formula	case	theory	remark	Hirshfeld partial charge on tellurium [e]	Hirshfeld partial charge on the methyl (Me) ligand [e]	Hirshfeld population charge on the tert-butylamido ligand [e]	Hirshfeld spin density on Te	net Hirshfeld spin population (α − β) on Me	Hirshfeld spin population on the tert-butylamido ligand
gaseous TeMe(NHtBu)⁺	doublet, cation of: (tert-butylamido)(methyl)tellurium	ωB97X-D3(BJ)	the ion is at best metastable	0.58	0.12	0.30	0.57	0.03	0.40